Q: What does PBEsol give for Mn₂SnS₄ in Cmmm (remark: doubtful)?
A: The average DOS within approximately ±0.2 eV of the Fermi level is 0.101 states/eV per atom.

Q: What does PBEsol give for Ti2CS in P63/mmc?
A: The average DOS within approximately ±0.2 eV of the Fermi level is 0.237 states/eV per atom.

Task: estimate the rev-vdW-DF2 result for HfNb2VC4 in R3m (+1% biaxial strain in the (0001) plane).
Answer: average DOS within approximately ±0.2 eV of the Fermi level 0.430 states/eV per atom, strain energy 3.942 meV/atom and average in-plane stress (tensile positive) 5.472 GPa

Task: estimate the GFN1-xTB (tight binding) result for ordered Ge₀.₂Si₀.₈C in R3m (at 1 gigapascals).
Answer: average DOS within approximately ±0.2 eV of the Fermi level 0.192 states/eV per atom

Q: What does PBE+D3(BJ)+SOC give for MgPb in P-6m2?
A: The average DOS within approximately ±0.2 eV of the Fermi level is 0.466 states/eV per atom.

Task: estimate the PBEsol result for FeCo2Ni4Au in Pmm2 (+2% biaxial strain in the (100) plane).
Answer: average DOS within approximately ±0.2 eV of the Fermi level 1.034 states/eV per atom, near-E_F spin polarization -68.39 %, largest atomic spin magnetic moment 2.704 μ_B, strain energy 6.202 meV/atom and average in-plane stress (tensile positive) 4.306 GPa

Q: What does PBEsol give for WGeSi in Cm (uniaxial ε_[010] = +3%, ε_⊥ = 0) (remark: doubtful)?
A: The average DOS within approximately ±0.2 eV of the Fermi level is 0.150 states/eV per atom.

Q: What does PBEsol give for PdAuAgIn in F-43m?
A: The average DOS within approximately ±0.2 eV of the Fermi level is 0.314 states/eV per atom and the mean Fermi speed is 11.74 10⁵ m/s.

Q: What does rSCAN give for a nanosheet of Nb₂Se₂STe (lattice fixed to that of Mo₂Se₂STe)?
A: The average DOS within approximately ±0.2 eV of the Fermi level is 0.782 states/eV per atom.

Task: estimate the r2SCAN+rVV10 result for AuCu₂Co in F-43m.
Answer: average DOS within approximately ±0.2 eV of the Fermi level 0.379 states/eV per atom, mean Fermi speed 8.792 10⁵ m/s, near-E_F spin polarization -26.20 % and largest atomic spin magnetic moment 2.018 μ_B

Q: What does PBE give for Cr₃C₂N in P-62m (biaxially strained by -0.8% in the (0001) plane) (remark: doubtful)?
A: The average DOS within approximately ±0.2 eV of the Fermi level is 0.406 states/eV per atom, the strain energy is 2.767 meV/atom and the average in-plane stress (tensile positive) is -6.119 GPa.

Q: What does LDA give for ZrTiGe2 in R-3m (+1.6% uniaxial strain along [0001])?
A: The average DOS within approximately ±0.2 eV of the Fermi level is 0.283 states/eV per atom, the mean Fermi speed is 3.881 10⁵ m/s, the strain energy is 0.537 meV/atom and the stress along the uniaxial loading direction (positive for tension) is 0.649 GPa.